{"compound": "SiC", "space_group": "F-43m, cubic", "system": "B_C at the (111) intrinsic stacking fault, net charge -1 e", "method": "HSE06 on r2SCAN geometries (VASP)", "remark": "not checked against measurements; uncertain by about 0.01 eV from the potential step across the fault", "dopant segregation energy at the site closest to the fault plane, taken from the side of the polar fault with the lower dopant energy, negative values meaning segregation is favored [eV]": 0.063, "dopant segregation energy at the most favorable site near the fault, taken from the side of the polar fault with the lower dopant energy, negative values meaning segregation is favored [eV]": -0.039}